r2SCAN gives an O atom (bonded to 1 In, 1 Ga and 2 Zn; 3.70 Å from the defect) at interstitial H (charge -1; as a hydroxyl; nearest metals Ga at 2.3 Å, Ga at 2.4 Å, Zn at 2.4 Å, In at 2.6 Å and Zn at 2.7 Å) in InGaZnO4 with an amorphous structure (remark: such values missed their lab check; a learned potential made the glass; it may ionize in a larger cell; metals trap two of the electrons, and in HSE06 such forms are almost never as stable as charge +1; includes a lasting rearrangement of the glass) a ¹⁷O quadrupole coupling C_Q (eQV_zz/h) of 1.77 MHz and a quadrupolar asymmetry parameter ηQ of 0.44.